First-principles data

An O atom (neighbours Ga at 2.02 Å (which has 5 O), In at 2.17 Å (5 O), In at 2.19 Å (6 O), Ga at 2.27 Å (4 O); 2.37 Å from the defect) at an O vacancy (charge 0; the missing O was bonded to 3 In and 1 Ga; nearest metals Ga at 1.8 Å, In at 1.8 Å, In at 2.2 Å, In at 2.5 Å and Ga at 3.3 Å) in amorphous indium-gallium oxide (1:1 In:Ga) was studied in LAK ΔSCF on r2SCAN geometries (remark: not checked against measurements; a learned potential made the glass), where its ΔEB(O 1s) with respect to the pristine-film O average equals -0.03 eV.
A Zn atom (neighbours O at 1.97, 1.97, 1.99 and 2.08 Å; nearest metal Zn at 3.09 Å; 4.59 Å from the defect) at an O vacancy (charge +1; the missing O was bonded to 2 Ga and 2 Zn; nearest metals Ga at 1.9 Å, Zn at 2.4 Å, Zn at 2.4 Å, Ga at 2.7 Å and Ga at 3.5 Å) in amorphous phase of In-Ga-Zn-O with 1:3:6 cation stoichiometry was studied in DFT (r2SCAN) (remark: not checked against measurements; a learned potential made the glass; the isotropic part lacks core polarization; this form is never the stable one in HSE06), where its isotropic ⁶⁷Zn hyperfine coupling constant equals 7.8 MHz, its ⁶⁷Zn hyperfine coupling Axx (smallest-magnitude principal value) equals 7.1 MHz, its ⁶⁷Zn HFC tensor principal value of intermediate magnitude equals 7.6 MHz and its largest-magnitude principal component of the zinc-67 hyperfine interaction equals 8.8 MHz.
Within r2SCAN+rVV10, an unsupported 8-cation-layer ZrO2 (011) slab cleaved from the monoclinic P21/c phase (with 1 HF taken up on each face per 38 Å² cell) (remark: not checked against measurements) is found to have an interlayer relaxation between cation layers 1 and 2 relative to the bulk (numbered from the surface, averaged over both faces) of -8.0 %, an interlayer relaxation between cation layers 2 and 3 relative to the bulk (numbered from the surface, averaged over both faces) of 2.8 %, an interlayer relaxation between cation layers 3 and 4 relative to the bulk (numbered from the surface, averaged over both faces) of -1.2 % and an interlayer relaxation between cation layers 4 and 5 relative to the bulk (numbered from the surface, averaged over both faces) of 0.9 %.
A freestanding [2-1-10]-oriented nanowire, 1.54 nm in diameter, of WC (space group P-6m2) (52 atoms per repeat, as W26C26, 300 K, current along the wire) was studied in RPBE on rescaled r2SCAN geometries (remark: not checked against measurements; functionals differ widely on its moments; its moments gain little, and may vanish with more k-points; the k-mesh may miscount a channel), where its ballistic conductance G with a rigid -0.2 eV shift of the Fermi level equals 11.7 G₀, its ballistic conductance G with a rigid -0.1 eV shift of the Fermi level equals 11.7 G₀, its ballistic conductance G with a rigid +0.1 eV shift of the Fermi level equals 12.2 G₀ and its ballistic conductance G with a rigid +0.2 eV shift of the Fermi level equals 13.8 G₀.
Within HSE06 on r2SCAN geometries, an O atom (neighbours Ga at 1.86 Å (which has 4 O), Zn at 1.94 Å (4 O), Ga at 2.03 Å (4 O); 2.26 Å from the defect) at an O vacancy holding two H (charge +1; as one H on metal and a hydroxyl; the missing O was bonded to 3 Ga; nearest metals Ga at 1.8 Å, Ga at 1.9 Å, Ga at 2.3 Å, Zn at 2.8 Å and Ga at 3.0 Å) in amorphous Ga-Zn oxide (Ga:Zn = 5:1) (remark: not checked against measurements; a learned potential made the glass; this form is never the stable one in HSE06) is found to have a ¹⁷O isotropic hfcc of -86.0 MHz, a ¹⁷O hyperfine principal value (smallest in magnitude) of -72.0 MHz, a ¹⁷O hyperfine coupling Ayy (intermediate-magnitude principal value) of -73.0 MHz and a ¹⁷O HFC tensor principal value of greatest magnitude of -112 MHz.
Within ωB97M-V//ωB97X-D3(BJ), the reaction SiF3(O2CH)⁺(g) → SiF2(O2CH)(g) + F⁺(g) (remark: not checked against measurements) is found to have a dissociation energy D_0 of 12.95 eV.
The reaction C10H23OSi* + H* → C10H24OSi at a full inhibitor layer of (dimethylamino)dimethyl(octyl)silane (bound by SiMe2(nOct)(NMe2) + H* → SiC10H23* + C2H7N; 2.7 per nm²) on OH-terminated amorphous Al2O3 (7.2 OH nm⁻²) (1.11 nm² cell) was studied in transition-state theory on HSE06-D3(BJ)//r2SCAN+rVV10 (remark: r2SCAN+rVV10 missed its lab check on layers' densities and losses; one patch of a glass that a learned potential made; the slab has a lower form), where its Ea for desorption of the gaseous product (Arrhenius, 250 °C) equals 1.70 eV and its 250 °C desorption rate constant of the gaseous product, as log10(k/s⁻¹) equals 4.4.
La in place of Ga at the 180° domain wall on (10-10) in wurtzite GaN (the zigzag inversion boundary IDB*, charge 0, one defect per 99 Å² of wall) was studied in HSE06 on r2SCAN+rVV10 geometries (remark: not checked against measurements), where its defect–domain-wall binding energy (positive = attractive) equals 0.131 eV and its abs(ΔE) between the two domains equals 0.000 eV.
Off-center substitutional H at the Al site in Al3Ti (space group I4/mmm) (the 4d Al site, D022 structure) was studied in DFT (r2SCAN), where its ΔV_rel, 256-site supercell equals -2.5 Å³, its nearest defect atom–Ti distance equals 2.00 angstrom, its Δr(H), displacement of the defect atom from the site centre equals 1.42 angstrom and its net atomic charge of the H defect atom from Bader analysis equals -0.79 e.
Within RPBE, diffusion of Rh-site Al via Rh vacancies in fcc Rh (path: the lowest for long-range travel) (remark: a rival form or path lies close; the same calculation in PBEsol missed its lab check) is found to have a ΔVm (> 0 if the migration barrier rises under compression) of 2.3 Å³, a rate of change of the diffusion barrier with equibiaxial tensile strain in the (111) plane, lowest value over orientations of -70 meV/%, a rate of change of the diffusion barrier with equibiaxial tensile strain in the (111) plane, highest value over orientations of -31 meV/%, a smallest signed change in migration barrier per unit tensile strain over all orientations, uniaxial stress along [100] of -95 meV/% and a maximum strain derivative of the migration barrier over orientations, uniaxial stress along [100] (tensile strain positive) of 27 meV/%.
Within ωB97M-V/SMD//B3LYP-D4, the aqueous reaction H2O2 + Si(SiH3)4 → H2O + Si(SiH3)3(OSiH3) (undissociated molecules at 1 mol/L in pure water, no explicit solvent) (remark: checked against only a few measurements) is found to have a ΔG_rxn at 25 °C of -464.9 kJ/mol and an electronic reaction energy ΔE of -478.3 kJ/mol.
the nonpolar orthorhombic Pbcn polymorph of HfO2 in which Y occupies 6.25% and Ti occupies 3.12% of the metal sites while vacancies on 1.56% of the O sites maintain electroneutrality (stress-free, one quasi-random Hf29Y2TiO63 cell) was studied in r2SCAN+rVV10, where its cell volume normalised by the number of cation sites equals 36.57 Å³.
a single Cu adatom at an Al-substituted A-type step of Cu(111), with every second edge atom replaced by Al was studied in transition-state theory on PBEsol with r2SCAN+rVV10's prefactor (remark: the same calculation in r2SCAN+rVV10 missed its lab check on barriers; the added element's arrangement is assumed; the prefactor is assumed, and may be tenfold off), where its exchange rate per path for step descent at 25 °C equals 5.6e+07 s⁻¹, its exchange rate per path for step descent at 100 °C equals 4.6e+08 s⁻¹, its exchange rate per path for step descent at 250 °C equals 5.1e+09 s⁻¹ and its exchange rate per path for step descent at 400 °C equals 1.9e+10 s⁻¹.
MeSH adsorbed on amorphous HfO2 with 6.7 OH per nm² (coverage 0.84 per nm², intact) was studied in r2SCAN+rVV10 (remark: one small patch, and a learned potential made the glass), where its deformation energy of the substrate equals 0.13 eV, its E_def(adsorbate) equals 0.01 eV, its E_int between the deformed adsorbate and surface equals -1.00 eV, its non-local dispersion part of the adsorption energy equals -0.32 eV, its zero-point vibrational energy difference upon adsorption equals 0.05 eV and its highest normal-mode wavenumber of the adsorbate in the harmonic approximation equals 3146 cm-1.
Within DFT (r2SCAN), a free-standing 0.64 nm thick (0001) film of Ru (space group P63/mmc) (3 atomic layers, with 7.9 N atoms/nm² adsorbed in an ordered layer on the top face) is found to have a N(EF) per atom of the conductor of 1.14 states/(eV atom).
the aqueous cleavage of the Sn-O bond of Sn(OH)3-OSn(OH)2CH3 (a cluster model of a tin-oxo resist) by HF2⁻ (3 further explicit waters, etchant at 1 mol/L, a path on which the metal first binds the new group) was studied in ωB97M-V/C-PCM//B3LYP-D4 (remark: this method missed its lab check; another path, with a much lower barrier, may be taken instead; the metal has fewer neighbors than in many solids, so may react far more easily than its film; the metal may hold too few waters; ωB97M-V's barriers on metals are below measured ones; forms with a further bridge, which can be much lower, were left out), where its activation free energy at 25 °C (largest rise from the reactants or any earlier minimum) equals 41.2 kJ/mol and its log10 of the reaction rate per bond in 1/s from the Eyring equation at 25 °C with 1 M etchant equals 5.6.